DFT results

Ga2InMg (space group Pmmn) was studied in r²SCAN, where its intraband plasma frequency equals 8.43 eV, its √⟨v_F²⟩ equals 12.0 ×10⁵ m/s, its ρ0 × λ equals 8.77 ×10⁻¹⁶ Ω m², its minimum plasma energy ħω_p equals 7.75 eV, its ωp,max equals 9.02 eV and its ρλ product along the best axis equals 8.01 ×10⁻¹⁶ Ω m².

Within r²SCAN+rVV10, SnAg2Cl6 (space group R-3) is found to have an electron effective mass in the ab plane of 0.73 m0 and a conduction-band effective mass along c of 0.66 m0.

MnSrGe2 (space group P2_1/m) was studied in r²SCAN, where its mean atoms-in-molecules (AIM) basin volume for Sr equals 19.6 Å3, its mean atoms-in-molecules (AIM) basin volume for Mn equals 15.6 Å3 and its mean atoms-in-molecules (AIM) basin volume for Ge equals 27.1 Å3.

Within r²SCAN, GaLiF4 (space group Cmmm) is found to have a mean atoms-in-molecules (AIM) basin volume for Li of 2.9 Å3, a mean atoms-in-molecules (AIM) basin volume for Ga of 6.6 Å3 and a mean atoms-in-molecules (AIM) basin volume for F of 13.2 Å3.